Simulation summary

## monoclinic Cr1 Hf3 N7 Nb3 (Cm)
DFT-LDA results
mean density of states in a window of roughly ±0.4 eV centred on E_F: 0.335 states/eV per atom

## LiInO2 (I41/amd), +1.2% biaxial strain in the (100) plane
GGA-PBEsol results
energy relative to the unstrained structure: 1.068 meV/atom
direction-averaged in-plane stress σ_ip (positive for tension): 1.577 GPa

## tetragonal Cr3 Mo1 O12 (I4mm)
DFT-LDA results
E_f: -1.86 eV per atom

## Zn2SSe (P-4m2)
rVV10 results
average volume per atom: 22.1 Å^3/atom